{"compound": "RhLiNa2H6", "space_group": "P-3m1", "system": "(0001) biaxial strain, ε = +0.8%", "method": "PBEsol", "lowest zone-center optical phonon frequency (negative if imaginary) [cm-1]": 130.2}
{"compound": "NiO2", "space_group": "P63mc", "system": "+1.5% biaxial strain in the (0001) plane, other dimensions held", "method": "HSE06+D3", "calculated band gap [eV]": 2.50}
{"compound": "MoKCs2F6", "space_group": "Fm-3m", "method": "BEEF-vdW", "maximum site-projected spin moment [μB]": 2.576}
{"compound": "GaAcF6", "space_group": "R-3m", "system": "at p = 4 GPa", "method": "TASK", "calculated band gap [eV]": 9.34}
{"compound": "NbIO4F2", "space_group": "P1", "method": "SevenNet-0+D3(BJ) (machine-learned potential)", "mean atomic volume [Å³ per atom]": 15.1}
{"compound": "IrLaSi", "space_group": "P4/nmm", "method": "PET-OMat-S (machine-learned potential)", "lowest zone-center optical phonon frequency (negative if imaginary) [cm-1]": 97.11}
{"compound": "Pt2SSe", "space_group": "P-4m2", "system": "-3% strain along [110], no Poisson relaxation", "method": "r2SCAN", "remark": "without LO-TO splitting", "ω_max(Γ) [cm-1]": 444}
{"compound": "SnGeO4", "space_group": "Cmmm", "method": "HSEsol", "calculated direct band gap [eV]": 3.232}